Calculated properties

the first transition state in the aqueous cleavage of the Si-H bond of Si(SiH3)2F-H (a cluster model of silicon) by water (helped by H3PO4) (3 further explicit waters, etchant at 1 mol/L, associative path; at this point: Si-O forms) was studied in ωB97M-V/SMD//B3LYP-D4, where its Si-H Wiberg bond order (bond to the leaving group) equals 0.80, its intrinsic atomic orbital charge on the central Si equals 0.81 e, its intrinsic atomic orbital charge on the leaving H equals -0.23 e and its Si-O Wiberg bond order (forming bond) equals 0.38.
a-C:H (36% H) containing one added Mg atom (charge +2, Fermi level at mid-gap, mean over cells' lowest sites) was studied in DD-PBE0 on r²SCAN geometries (remark: not checked against measurements; the glass is a bond-switching model), where its solution energy (against a free Mg atom) equals 1.92 eV.
Within r2SCAN meta-GGA, Rh migration by the vacancy mechanism in ZrB2 (P6/mmm) (on Zr's site, paired with a vacancy of Zr, rich limits set by the pure elements or spontaneous vacancies, ignoring other compounds) (remark: this method missed its lab check; may not be converged with the cell's size; diffusion in real samples may be far faster) is found to have an activation energy of diffusion with equilibrium vacancies (Zr-rich) of 9.43 eV and an activation energy of diffusion with equilibrium vacancies (B-rich) of 6.23 eV.
Ce-doped polar orthorhombic Hf$_{0.5}$Zr$_{0.5}$O$_2$ (Pca2₁) with Ce on 12.5% of cation sites ((111) film at 0% biaxial strain, one quasi-random Hf14Zr14Ce4O64 cell, lowest unconstrained path found for polarization reversal in 32 formula units) was studied in DFT (PBEsol) (remark: not checked against measurements), where its switching barrier equals 32.9 meV per formula unit.
Within HISS, the hydrogen-tin pair ($\mathrm{H_{i}}$–$\mathrm{Sn_{Hf}}$) in monoclinic HfO$_2$ (#14) (net spin 0 μB at charge +1 and 1 μB at charge 0) (remark: one charge is never the lowest (negative U); such values missed their lab check) is found to have a vertical emission energy if radiative (electron capture at charge +1) of 0.07 eV and a vertical photoionization energy (electron release from charge 0) of 2.91 eV.
The reaction Si-C + H2 → Si-H + H-C of one molecule with one Si-C bond in hydrogenated amorphous silicon carbonitride (a-SiCN:H, 21 at.% H, Si$_{46}$N$_{32}$C$_{26}$H$_{28}$ cell) (at one 2.09 Å bond picked for a low transition state, with the attacked Si bonded to 2 N and 2 C, and the leaving C to 1 H and 3 Si at angles of 101°, 111° and 129° to the bond) was studied in r²SCAN+rVV10 (remark: the glass is a bond-switching model; other bonds change too; this glass's gap and easiest reactions may be those of defects), where its zero-point correction to the transition-state energy (relative to the free gas and the empty glass) equals 0.15 eV.
The 13 O atoms (those within 4 Å of the defect) at an O vacancy (charge 0; the missing O was bonded to 1 Ga and 3 Zn; nearest metals Ga at 1.6 Å, Zn at 1.7 Å, Zn at 2.6 Å, Zn at 2.8 Å and Ga at 3.2 Å) in amorphous GaZnO_x (Ga/Zn = 1/5) was studied in r2SCAN meta-GGA (remark: not checked against measurements; a learned potential made the glass), where its mean initial-state O 1s binding-energy shift (relative to the same atoms without the defect) equals 0.04 eV.
Within r2SCAN meta-GGA, an In atom (with a share of the trapped electrons; neighbours O at 2.14, 2.21, 2.25, 2.35 and 2.48 Å; nearest metal In at 2.84 Å; 2.5 Å from the defect) at interstitial H (charge -1; as a hydroxyl; nearest metals In at 2.5 Å, In at 2.5 Å, Zn at 2.5 Å, In at 2.6 Å and In at 2.7 Å) in a-InGaZnO (In:Ga:Zn = 5:1:3) (remark: such values missed their lab check, which had only other elements; a learned potential made the glass; it may ionize in a larger cell; metals trap two of the electrons, and in HSE06 such forms are almost never as stable as charge +1; includes a lasting rearrangement of the glass) is found to have a quadrupole coupling C_Q of ¹¹⁵In of -137 MHz and a field-gradient asymmetry η of 0.77.
Within PBEsol on HSE06 geometries, F on O's site next to F on O's site in θ-Al2O3 (C2/m) (charge +1, spin 1/2, on the O site with 3 Al at a mean 1.83 Å and the O site with 3 Al at a mean 1.79 Å, about C1 symmetry) (remark: this charge is never the stable one) is found to have a net spin on all the Al atoms of 0.57 electrons, a net spin on all the F atoms of 0.17 electrons and a net spin on all the O atoms of 0.26 electrons.
Within r2SCAN meta-GGA, Ru at the Σ9 (114)[1-10] symmetric tilt boundary in face-centred cubic Cu (0.92 solute atoms per nm²) (remark: this method missed its lab check; a lower structure may exist) is found to have a segregation energy from its most stable site in bulk Cu (negative if bound) (most stable site) of -0.22 eV.
CO adsorption on the pristine WC(0001) slab with W termination (coverage 1.14 per nm², intact) was studied in r²SCAN+rVV10, where its net Bader charge on the adsorbate equals -1.16 e and its work function change on adsorption equals -0.19 eV.
Within r²SCAN+rVV10//rev-vdW-DF2, the reaction Ti(N(CH3)2)Cl* → Ti(N(CH3)2)* + Cl* on Si/Ti-terminated C54-TiSi2(131) (axes a < b < c) (remark: this method puts whole depositions too far uphill) is found to have a reaction energy (each species adsorbed separately) of 1.14 eV.
Within optB86b-vdW, monolayer PtS2 on a polar monolayer of α-In2Se3-type Al2Te3 (2×2 on √3×√3 cells, rotated by 30°, the polar layer strained to fit, the polar layer's dipole towards PtS2, which lies on its fourfold side) (remark: not checked against measurements; rough, as the gap is nearly or fully closed) is found to have an electrostatic potential step (vacuum above minus below) of 0.913 V.
Within DFT (PBEsol), the band of the rock of CH3 bonded to N (mixed with the antisymmetric N-C stretch of CH3 bonded to N; the 2nd highest in wavenumber of 4 such; 2 modes per cell) at the reacting site before the step O-H* + O-SiMe2(NMe2)* → (O)2SiMe2* + HNMe2 (earlier: SiMe2(NMe2)2 binds at O-H and loses NMe2 as HNMe2) on amorphous SiO2 with 4.1 OH per nm² (1.5 nm² cell) (remark: such values missed their lab check in r2SCAN+rVV10; one small patch, and a learned potential made the glass) is found to have a harmonic wavenumber (intensity-weighted mean) of 1147 cm-1.
The band of the antisymmetric deformation of CH3 bonded to N (the higher in wavenumber of 2 such; 3 modes per cell) at the reacting site after the step Si-H* + Hf(NEtMe)4 → Si-Hf(NEtMe)3* + HNEtMe on Si$_{0.5}$Ge$_{0.5}$(100)-(2×1) with the single dangling bond of every dimer atom passivated by H (1.2 nm² cell) was studied in r²SCAN+rVV10 (remark: not checked against measurements; one random arrangement of the alloy; the product may have lower forms), where its infrared intensity (per cell, field normal to the surface) equals 7.5 km/mol.
Within r2SCAN meta-GGA, an In atom (bonded to 5 O and 1 H; to 6 O without the defect; 1.95 Å from the defect) at an O vacancy holding two H (charge 0; as two H on metals; the missing O was bonded to 3 In and 1 Zn; nearest metals Zn at 2.3 Å, In at 2.3 Å, In at 2.4 Å, In at 2.5 Å and In at 3.0 Å) in amorphous In-Ga-Zn oxide (In:Ga:Zn = 1:3:6) (remark: not checked against measurements; a learned potential made the glass; with the core hole its sign may differ) is found to have an initial-state In 1s binding-energy shift (relative to its element's mean in the defect-free film) of -0.21 eV and an initial-state In 1s binding-energy shift (relative to the same atom without the defect) of 0.05 eV.
gaseous NbCl4(OtBu) (name: (tert-butoxo)tetrachloroniobium) was studied in G0W0@ωB97X-D3(BJ)//ωB97X-D3(BJ) (remark: not checked against measurements), where its binding energy of occupied level 19 (counted from the highest, with levels of like energy grouped) equals 23.4 eV, its binding energy of occupied level 20 (counted from the highest, with levels of like energy grouped) equals 24.3 eV, its binding energy of occupied level 21 (counted from the highest, with levels of like energy grouped) equals 25.0 eV, its binding energy of occupied level 22 (counted from the highest, with levels of like energy grouped) equals 25.9 eV and its binding energy of occupied level 23 (counted from the highest, with levels of like energy grouped) equals 31.5 eV.
An O atom (bonded to 2 In and 1 Ga; 3.35 Å from the defect) at interstitial H (charge +1; as a hydroxyl; nearest metals In at 2.6 Å, Ga at 2.7 Å, In at 2.7 Å, In at 2.8 Å and In at 2.8 Å) in amorphous In-Ga-Zn oxide (In:Ga:Zn = 3:1:1) was studied in HSE06 on r²SCAN geometries (remark: such values missed their lab check; a learned potential made the glass), where its quadrupole coupling C_Q of ¹⁷O equals 6.08 MHz.
Diffusion of interstitial bromine in A-type La$_2$O$_3$ (path: the lowest for long-range travel within one plane, charge -1) was studied in r2SCAN meta-GGA (remark: not checked against measurements), where its migration barrier equals 1.04 eV, its migration volume (positive if pressure raises the barrier) equals 3.4 Å³, its slope of the migration barrier with tensile biaxial strain in the (001) plane equals 138 meV/%, its slope of the migration barrier with tensile strain under uniaxial stress along [100] (minimum over orientations) equals -61 meV/% and its slope of the migration barrier with tensile strain under uniaxial stress along [100] (maximum over orientations) equals 177 meV/%.
Within r²SCAN+rVV10//rev-vdW-DF2, the reaction H2O* + O* → 2 OH* on Al/Rh-terminated RhAl(110) precovered with 6.9 Al(CH3) per nm² (1.01 nm² cell) (remark: the same calculation in rev-vdW-DF2 missed its lab check on clean surfaces' barriers; the surface itself rearranges; the layer rearranges into a higher form than its reference, and a lower one may exist; it binds differently on the clean surface) is found to have an energy of the transition state less that on the clean surface, both relative to the gas of 2.01 eV.
An O atom (bonded to 2 In and 1 Zn; 1.75 Å from the defect) at interstitial H (charge -1; as a hydroxyl; nearest metals In at 2.6 Å, In at 2.6 Å, In at 2.7 Å, Zn at 2.9 Å and In at 2.9 Å) in amorphous InZnO_x (In/Zn = 5/1) was studied in HSE06 on r²SCAN geometries (remark: such values missed their lab check; a learned potential made the glass; it may ionize in a larger cell; metals trap two of the electrons, and in HSE06 such forms are almost never as stable as charge +1; includes a lasting rearrangement of the glass), where its quadrupole coupling C_Q of ¹⁷O equals 3.37 MHz.
An O atom (bonded to 1 Ga and 2 Zn; to 1 Ga and 3 Zn without the defect; 2.65 Å from the defect) at an O vacancy (charge 0; the missing O was bonded to 3 Ga; nearest metals Ga at 1.4 Å, Ga at 1.7 Å, Ga at 2.4 Å, Zn at 3.4 Å and Zn at 3.7 Å) in amorphous GaZnO_x (Ga/Zn = 1/2) was studied in HSE06 on r²SCAN geometries (remark: such values missed their lab check; a learned potential made the glass; includes a lasting rearrangement of the glass), where its quadrupole coupling C_Q of ¹⁷O equals 5.94 MHz.
Within optB88-vdW on rev-vdW-DF2 geometries, an ordered monolayer of the silanetriol C10H7F17O3Si (O-H* + R-Si(OH)3 → O-Si(OH)2R* + H2O, R = 1H,1H,2H,2H-perfluorodecyl) on Si(111), with one OH on each top Si atom (remark: this kind of calculation missed its lab check; the silanes aren't cross-linked) is found to have a packing density with the lowest energy per molecule (out of 2.23, 2.61 and 3.13) of 3.13 molecules/nm².
Within optB88-vdW//rev-vdW-DF2, the reaction chd* → cyclo[CH2CHCHCHCHCH]* + H* on Ru(0001) precovered with 1.3 cod per nm² (1.59 nm² cell, chd: 1,3-cyclohexadiene, cod: 1,5-cyclooctadiene) (remark: the same calculation in rev-vdW-DF2 missed its lab check on clean surfaces' barriers; the clean surface's cell may differ in width) is found to have an energy of the transition state less that on the clean surface, both relative to the gas of 0.33 eV.
An N atom (bonded to 4 Ga at 1.87 to 1.98 Å; 2.0 Å from the defect's centre; 1.6 Å into the GaN from the interface at the Ga face (0001) of GaN) at a Ga dangling bond (backed by three N) (charge 0; spin moment 1 μB; 0.7 Å into the GaN from the interface at the Ga face (0001) of GaN) in a stack of SiO$_2$/GaN system (polar GaN orientations) was studied in r²SCAN ΔSCF on HSE06 geometries (remark: atoms' shifts narrowly missed their lab check; one small model of the interface; the mean of any spin-split line), where its core-level N 1s binding-energy shift (relative to the same atom without the defect) equals -0.07 eV.
breaking of the Si–O bond in the SiO$_2$ model compound Si(OSiH$_3$)$_2$(OH)-OH by HF combined with H$_3$PO$_4$ under aqueous conditions (3 further explicit waters, etchant at 1 mol/L, its parts already together, associative path) was studied in LC-ωPBE-D3(BJ)/SMD//B3LYP-D4 (remark: this method missed its lab check; the change with temperature is unreliable), where its log10 of the Eyring rate per bond in s⁻¹ (80 °C, 1 mol/L of preassociated etchant) equals 1.6 and its log10 of the Eyring rate per bond in s⁻¹ (160 °C, 1 mol/L of preassociated etchant) equals 1.5.
Within r²SCAN on HSE06 geometries, the vacancy-titanium pair ($\mathrm{V_{O}}$–$\mathrm{Ti_{Mg}}$) in periclase (MgO) (charge +1, spin 1/2, about C2v symmetry, nucleus: Ti with 5 O at 2.01 to 2.13 Å, part of the defect and with the most spin) (remark: transition-metal guests' couplings missed their lab check; the orbital term is left out, and may be large; in a test radical the isotropic part was over 25% off the all-electron value) is found to have an axial ⁴⁷Ti hyperfine coupling b (A∥ = a + 2b) of 15.2 MHz.
B on Al's site next to a vacancy of N in wurtzite AlN (P63mc) (charge +2, spin 1/2, about Cs symmetry, nucleus: Al with 4 N at 1.88 to 1.98 Å, 3.09 Å from the atom with the most spin) was studied in HSE06 hybrid DFT (remark: the isotropic part lacks core polarization), where its isotropic ²⁷Al hyperfine coupling a equals 6.80 MHz and its axial ²⁷Al hyperfine coupling b (A∥ = a + 2b) equals 0.35 MHz.
a Ge dangling bond (backed by two Si and one Ge) with added OH near the interface of SiO2 on relaxed Si0.5Ge0.5(001) (0.9 Å into the Si0.5Ge0.5 from interface 1) was studied in HSE06 hybrid DFT (remark: one site in one model; the site was built around H, so may be tight; a lower structure may be missing; the passivant also bonds to other atoms; its rebonding leaves an atom further out short of a bond; not checked against measurements), where its binding energy (positive if bound) relative to a free OH radical (charge +1 before and after) equals 3.72 eV.
gaseous PH2(hmds)⁺ (doublet, cation of: (bis(trimethylsilyl)amino)phosphine) was studied in ωB97X-D3(BJ), where its P-H distance (center to ligand) equals 1.406 Å, its P-N distance equals 1.614 Å, its H-P-H angle equals 105 degrees and its H-P-N angle equals 110 degrees.
Within ωB97X-D3(BJ), gaseous Mo(N(CH3)2)3I is found to have a dipole moment of 4.37 D.
The reaction La* + 3 Cl* + 2 PF3(g) → La vacancy + LaCl3(PF3)2(g) at a top La atom (originally bonded to 8 Cl) on LaCl3(10-10) (1.96 nm² cell) was studied in HSE06-D3(BJ)//r²SCAN+rVV10 (remark: not checked against measurements), where its overall reaction energy per atom removed equals 4.27 eV.